Q: What does transition-state theory on rev-vdW-DF2//r²SCAN+rVV10 give for Si3H8 adsorbed on amorphous SiO2 with 4.1×10¹⁴ OH/cm² (10 Pa gas pressure, 1.45 nm² cell) (remark: not checked against measurements; one patch of a glass that a learned potential made; the slab has a lower form)?
A: The lg θ_eq for molecular adsorption at 250 °C, with no reactions considered is -7.8.

Q: What does transition-state theory on optB88-vdW//r²SCAN+rVV10 give for tetrakis(dimethylamido)titanium adsorbed on a full inhibitor layer of acetic acid (bound by AcOH + NH2* → C2H3O2* + NH3; 4.3 per nm²) on a-Si3N4 with an areal density of 4.3 per nm² for NH2 and 4.3 per nm² for NH (10 Pa gas pressure, 1.16 nm² cell) (remark: not checked against measurements; one patch of a glass that a learned potential made; the slab has a lower form; with estimated vibrations)?
A: The lg θ_eq for molecular adsorption at 250 °C, with no reactions considered is -5.0.

Task: estimate the transition-state theory on rev-vdW-DF2//r²SCAN+rVV10 result for bis(diethylamino)silane adsorbed on a full inhibitor layer of (dimethylamino)trimethylsilane (bound by SiMe3(NMe2) → SiC5H14N* + ½ H2; 1.9 per nm²) on bare ruthenium(0001) (10 Pa gas pressure, 1.57 nm² cell) (remark: not checked against measurements; it binds more strongly between the inhibitors; with estimated vibrations).
Answer: lg θ_eq for molecular adsorption at 250 °C, with no reactions considered -11.2

Task: estimate the transition-state theory on rev-vdW-DF2//r²SCAN+rVV10 result for trichloro(propyl)silane adsorbed on bare tungsten(110) (10 Pa gas pressure, 1.13 nm² cell) (remark: this method missed its lab check on desorption).
Answer: lg θ_eq for molecular adsorption at 250 °C, with no reactions considered -6.2

Q: What does transition-state theory on ωB97M-V//r²SCAN+rVV10 give for bis(ethylcyclopentadienyl)ruthenium adsorbed on a full inhibitor layer of butanethiol (bound by BuSH + OH* → C4H9S* + H2O; 3.3 per nm²), less one molecule per cell, on amorphous HfO2 with 6.7 OH per nm² (1.19 nm² cell, gas at 10 Pa) (remark: not checked against measurements; one patch of a glass that a learned potential made; with estimated vibrations)?
A: The lg θ_eq for molecular adsorption at 250 °C, with no reactions considered is -3.7.